Simulation summary

HSE run on In4B3P7 in Cm (remark: doubtful: the step to a band edge, which was taken from another method's bands, may not hold here) finished: computed smallest direct gap = 0.860 eV
PBE+D3(BJ) run on 2H-tungsten diselenide finished: unit cell dimension a = 3.281 Å, c-axis length = 12.79 Å, ρ = 9.522 g cm⁻³, mean nearest-neighbor separation = 2.536 Å, d_min(Se–first shell) = 2.536 Å, first-shell Se bond distance (max.) = 2.536 Å [measured: a = 3.29, c = 12.95 Å (hexagonal), density = 9.2 g/cm³]
optB88-vdW run on 1T-PtSe2 in P-3m1 (remark: doubtful: it relaxed to a cell whose proportions differ from the given one's by over 8%) finished: computed band-gap energy = 0.00 eV [measured: PtSe2 (1T, P-3m1): band gap = 0.62 eV (film, bilayer, scanning tunneling spectroscopy)]
SCAN run on tetragonal Li6CdO4 in P42/nmc, keeping the Li6ZnO4 lattice finished: effective mass of electrons = 0.60 mₑ
GGA-PBEsol run on trigonal aluminium oxide in P3121 finished: lowest zone-center optical phonon frequency (negative if imaginary) = 105.5 cm⁻¹, mean high-frequency relative permittivity = 2.790, static refractive index n(0) averaged over directions = 1.670, ne − no = 0.006 [measured: Al2O3 (corundum, R-3c): size of the birefringence = 0.008 (single crystal, visible); Al2O3 (phase not stated): electronic permittivity = 3.1 (square of refractive index), refractive index = 1.75 (293 K)]
WC run on KCuH3 in I4/mcm, +2.4% uniaxial strain along [110] (remark: doubtful: it relaxed to a cell whose proportions differ from the given one's by over 8%) finished: volume = 11.4 Å³ per atom
PW91 run on rhombohedral Ga7CCl12 in R-3, pressure: 8 GPa finished: electronic density of states near the Fermi level (within about 0.4 eV) = 0.163 states/eV per atom
Stillinger-Weber (force field) run on Cd4S2TeSe in P1 finished: shear modulus (VRH average) = 31.16 GPa, E_Hill = 78.30 GPa, highest phonon frequency at q = 0 for the cell used in the calculation = 357.7 cm⁻¹, E_rel (reference: Pm ordering, 46% unlike pairs) = 3.479 meV/atom, ν_VRH = 0.256, speed of sound (longitudinal, polycrystalline) = 4.193 km s⁻¹
GGA-PBEsol run on MoSiC2 in P63mc finished: elastic stiffness constant C33 = 454.6 GPa, elastic stiffness constant C44 = 76.32 GPa
GGA-PBE run on tetragonal Sr2TiIrS6 in I4/m finished: unit cell dimension a = 6.289 Å, c-axis length = 10.57 Å, ρ = 4.827 g cm⁻³, mean nearest-neighbor separation = 2.513 Å, d_min(Ir–first shell) = 2.358 Å, first-shell Ir bond distance (max.) = 2.518 Å
optB88-vdW run on monoclinic SnGeBi2Te5 in Cm, ε = +3.6% along [100], all other strain components zero (remark: doubtful: the gap is so narrow that the bands may be crossed or inverted) finished: computed smallest direct gap = 0.224 eV
GGA-PBEsol run on trigonal GeSi11 in P3m1 finished: effective mass of electrons = 0.27 mₑ